Calculated properties

## ordered Sn$_{0.5}$Ge$_{0.4}$Si$_{0.1}$ (space group No. 44), +2.25% shear strain between [001] and [100]
DFT-r2SCAN results
D(E) averaged from about 0.2 eV below to about 0.2 eV above E$_F$: 0.049 states/eV per atom
energy relative to the unstrained structure: 1.850 meV atom⁻¹
tangential stress: 0.926 GPa

## Al$_3$BaZn (space group No. 119)
r²SCAN+D4+SOC results
D(E) averaged from about 0.2 eV below to about 0.2 eV above E$_F$: 0.331 states/eV per atom